At the optB88-vdW level, the hafnium niobium oxide Hf3NbO8 (space group P-4m2, No. 115) shows a density of electronic states g(E) within roughly 0.4 eV on either side of the Fermi level of 0.259 states/eV per atom.

At the GGA-PBE level, the strontium ruthenium niobium oxide Sr2RuNbO6 (space group I4/m, No. 87) (under uniaxial strain of -1% in the [110] direction) shows a density of electronic states g(E) within roughly 0.2 eV on either side of the Fermi level of 0.315 states/eV per atom, a DOS spin polarization near E_F of -82.80 % and a highest spin moment of any atom of 0.796 μ_B.